First-principles data

Crystal	Symmetry	Case	Method	Remark	Result
β-trisilicon tetranitride	-	silicon-site iridium	HSE06 hybrid DFT	spin-orbit coupling matters here, and is left out; less sure for a partly filled d or f shell; an unsure finite-size correction; the carriers may be the host's own; a charge may not be stable; the host's gap may be too narrow	trap level Et − Ev (-4/-5) 5.43 eV; trap depth Ec − Et (-4/-5) 0.33 eV
lead zirconate titanate 50/50 (Pb2ZrTiO6)	R3m	lead-site lanthanum, Wyckoff 3a site, 9-fold coordinated by O, mean neighbour distance 2.77 Å	DD-RSH-CAM	less sure for a partly filled d or f shell; a lower state may be missing; this method missed its lab check	trap level Et − Ev (+1/0) 3.28 eV; trap depth Ec − Et (+1/0) 1.11 eV
monoclinic gallium sesquioxide	-	oxygen-site carbon, Wyckoff position 4i, 3-fold coordinated by Ga, average bond length 1.87 Å	HSE06 hybrid DFT	the host's gap may be too narrow	trap level Et − Ev (+4/+2) 1.95 eV; trap depth Ec − Et (+4/+2) 2.28 eV; trap level Et − Ev (+2/0) 2.02 eV; trap depth Ec − Et (+2/0) 2.20 eV; trap level Et − Ev (0/-1) 3.72 eV; trap depth Ec − Et (0/-1) 0.51 eV
Al3N4Y	Cm	carbon at an interstitial site, alloy with ordered site occupancies	DD-RSH-CAM	a lower state may be missing; a charge may not be stable; this method missed its lab check	trap level Et − Ev (+1/0) 3.11 eV; trap depth Ec − Et (+1/0) 1.16 eV; trap level Et − Ev (0/-1) 3.12 eV; trap depth Ec − Et (0/-1) 1.15 eV